When Cu(cyclo[CCH2CH2CHCHCH2CH2CH])(hfac) adsorbed on Al-terminated θ-CuAl2(001) (hfac: hexafluoroacetylacetonate) is calculated with rev-vdW-DF2 (remark: the surface itself rearranges), the Cu-O bond length within the adsorbate is 2.12 Å and the longest C-F bond length within the adsorbate is 1.37 Å.